Calculated properties

| Compound | Space group | Case | Theory | Remark | Result |
|---|---|---|---|---|---|
| Ti3SiO8 | P3m1 | - | BEEF-vdW | - | hole eff. mass (directional harmonic avg.) 1.831 m₀ |
| TaWMo2(110) surface | P4/mmm | thickness t = 6.7 Å | LDA | doubtful | electronic density of states near the Fermi level (within about 0.2 eV) 1.068 states/eV per atom |